r2SCAN shifted to the HSE06 gap predicts that TbPS [Pnma] (remark: 4f levels left out) has a calculated optical absorption onset relative to Eg of 0.56 eV, a direct absorption onset at α = 10 μm⁻¹ of 2.65 eV, a 589 nm absorption coefficient due to k-conserving transitions of 6.2 per μm and a photovoltaic efficiency limit of a 0.5 μm film from direct optical transitions of 23.3 %.